- Zn4SeS3 [P-43m], Ni on Zn's site, an ordered alloy: DD-RSH-CAM distance between Ni and its nearest neighbor S in the 0 charge state 2.34 Å, magnitude of the Ni displacement from its lattice site for defect charge 0 0.10 Å, distance between Ni and its nearest neighbor S in the -1 charge state 2.32 Å, magnitude of the Ni displacement from its lattice site for defect charge -1 0.12 Å